Simulation summary

[rev-vdW-DF2] Ba2GaSi3 (Pmm2): density of states N(E) averaged over approximately EF ± 0.2 eV = 0.465 states/eV per atom
[PBEsol] SrLaCu2P2 (No. 164), using the SrLaPt2P2 cell parameters: density of states N(E) averaged over approximately EF ± 0.2 eV = 0.360 states/eV per atom, direction-averaged Drude plasma frequency = 2.442 eV, in-plane Drude plasma frequency = 2.924 eV, intraband plasma energy for polarisation parallel to the c axis = 0.894 eV, ρ × λ (directional average) = 29.49 10⁻¹⁶ Ω m², (ρλ)_ab = 20.85 10⁻¹⁶ Ω m²
[HSE06] Sc2ZrN3 (No. 71), -0.5% [010] uniaxial strain: density of states N(E) averaged over approximately EF ± 0.2 eV = 0.157 states/eV per atom, strain energy Es = 0.409 meV atom⁻¹, uniaxial normal stress (compression negative) = -2.294 GPa
[r2SCAN] RuNiAgAl2 (No. 107) (remark: doubtful: the average over energy may be far from the value at the Fermi level itself, and can even change the other way): density of states N(E) averaged over approximately EF ± 0.2 eV = 0.373 states/eV per atom
[AM05] La2CuAu (No. 166), using the La2PtAu cell parameters: density of states N(E) averaged over approximately EF ± 0.2 eV = 1.694 states/eV per atom, mean Fermi speed = 2.001 10⁵ m/s
[LDA] Ti3STe5 (P3m1): density of states N(E) averaged over approximately EF ± 0.2 eV = 0.489 states/eV per atom
[WC] Pd4Se (No. 114): density of states N(E) averaged over approximately EF ± 0.2 eV = 0.479 states/eV per atom
[OFR2] RhCu2Ga (P4/mmm), +3% uniaxial strain along [110]: density of states N(E) averaged over approximately EF ± 0.2 eV = 0.250 states/eV per atom, mean Fermi speed = 6.194 10⁵ m/s, strain energy Es = 8.232 meV atom⁻¹, uniaxial normal stress (compression negative) = 6.356 GPa